DFT results

SnWS2Se2 in No. 156
functional: LDA
DOS near EF (about ±0.2 eV): 0.271 states/eV per atom

W2Si3C5 in No. 160, uniaxially strained by +1% along [0001]
functional: PBEsol
DOS near EF (about ±0.2 eV): 0.269 states/eV per atom
E_strain: 1.623 meV/atom
uniaxial stress (+ tensile, − compressive): 4.444 GPa